Calculated properties

[LDA] BaCa3O4 in Pm-3m (remark: doubtful: it includes the strain energy of another functional's geometry): energy of mixing from BaO and CaO in the Fm-3m structure = 196.1 meV/atom